Computed values

| crystal | symmetry | case | functional | remark | result |
|---|---|---|---|---|---|
| ordered Cd0.5Hg0.5Br2 | - | sheet, in-plane uniaxial ε = +3.2%, ⊥ shortest lattice translation, other dimensions kept constant | HSE06@PBE | - | conduction band minimum below the vacuum level 4.70 eV |
| Se5 Ta2 | Cmmm, No. 65 | at 0.5 GPa | LAK | doubtful: the average over energy may be far from the value at the Fermi level itself, and can even change the other way | electronic density of states near the Fermi level (within about 0.2 eV) 0.551 states/eV per atom |
| PtPdSi2 | Pmc21 | -0.75% uniaxial strain along [010] | DFT-PBE | - | electronic density of states near the Fermi level (within about 0.2 eV) 0.246 states/eV per atom; strain energy 0.502 meV per atom; longitudinal stress in uniaxial tension (+) or compression (−) -1.218 GPa |
| Hg1 O3 Pb1 | R32, No. 155 | - | DFT-PBE | doubtful | electronic density of states near the Fermi level (within about 0.2 eV) 0.145 states/eV per atom |